| formula | space group | case | theory | remark | result |
|---|---|---|---|---|---|
| aqueous conversion of [Mg(NH2OH)(H2O)5]²⁺ (octahedral, singlet, ligand bound by 1 O on N, protonated at amine N) to [Mg(NH2OH)(H2O)4]²⁺ (trigonal bipyramidal, singlet, ligand bound by 1 O on N, protonated at amine N) | - | balanced by liquid water; ligand, in any protonation state: hydroxylamine | r2SCAN-D4/SMD//B3LYP-D4 with no outer waters | not checked against measurements | standard Gibbs energy difference (products − reactants) at 25 °C 16.5 kJ/mol |
| theta-Al2Cu | I4/mcm, #140 | Sc_{Cu} defect | PBEsol | not checked against measurements | V_rel 17.1 Å^3; dE_f/dε for biaxial strain in the (001) plane, tension positive -29 meV/%; strain derivative of the defect formation energy under uniaxial tension along [100] -10 meV/% |
| AlMe2Cl adsorbed on Si(100)-(2×1), with one NH2 and one H on each dimer, and every NH2 on the same side of the row | - | molecular adsorption, coverage 0.85 nm⁻² | RPA+rSE@PBEsol//r2SCAN+rVV10 | not checked against measurements; counts from the monomer, though the vapour can be largely dimers | E_ads (negative for stable adsorption) -1.63 eV |
| Ru(0001) slab with H adatoms in threefold fcc sites at full monolayer coverage | - | C atom (in C6H16N, which has no bond to the surface; bonded to 3 H and C; one of 3 alike) of reacted NEt3 (turned into C6H16N (with H from the slab, with no bond to the surface)), adsorption density 0.99 nm⁻² | RPBE ΔSCF on r2SCAN+rVV10 geometries | not checked against measurements; other products may be lower; the hole is probably overscreened in this small cell; a charge-transfer final state, so the main line may lie higher | core-level C 1s binding-energy shift (relative to C bonded to 3 H and C in gaseous NEt3, after adding the adsorbate-free surface's work function) 0.72 eV |